DFT results

W5Cu (space group P4/mmm); TM (remark: doubtful: it includes the strain energy of another functional's geometry); formation energy from the elements: 0.21 eV/atom
HfTi2GeO8 (space group Cmmm); PBEsol; Θ_D (elastic): 645.1 K